First-principles data

| Compound | Space group | Case | Theory | Calculated band gap [eV] | experimental value |
|---|---|---|---|---|---|
| 3R-NbSe$_2$ | - | (0001) biaxial strain, ε = +1% | HSE06+D3(BJ) | 0.00 | unstrained NbSe2 (P63/mmc): band gap = 0 eV (a metal, no gap) |
| Mo$_2$Nb$_2$CN$_3$ | Pm, No. 6 | - | DFT (PBEsol) | 0.00 | - |
| ZnTi$_2$Ge$_3$ | Amm2, No. 38 | (100)-plane biaxial strain: +2%, cell clamped out of plane | HSE12s | 0.00 | - |
| KLiO | R3m, No. 160 | - | HSE06 hybrid DFT | 3.34 | - |